Calculated properties

crystal; space group; theory; remark; result
BaZr(BO3)2; R-3; HSE06; -; "theoretical smallest direct band-gap energy E_g,dir 6.16 eV; density ρ 4.36 g/cm³; signed distance to the hull of all other phases (positive above) -25 meV/atom"
In1 S3 Se1 Sm1 Sr1; Pnma, No. 62; HSE06; 4f levels left out; "theoretical smallest direct band-gap energy E_g,dir 2.47 eV; theoretical band gap in the presence of spin-orbit coupling 2.32 eV"
Pb1 Pt2 Sn1 Th2; P-4m2, No. 115; HSE06; -; "theoretical smallest direct band-gap energy E_g,dir 1.04 eV; theoretical band gap in the presence of spin-orbit coupling 0.75 eV"
As1 Cu1 Se2; Pca2₁, No. 29; r2SCAN+rVV10; -; theoretical smallest direct band-gap energy E_g,dir 0.68 eV